{"formula": "non-crystalline InGaZnO₄", "case": "Ga atom (bonded to 5 O at 1.84 to 2.16 Å), no defects, quench #6", "xc": "r²SCAN with semicore states", "remark": "such values missed their lab check; a learned potential made the glass", "⁷¹Ga quadrupolar coupling constant C_Q [MHz]": -25.3}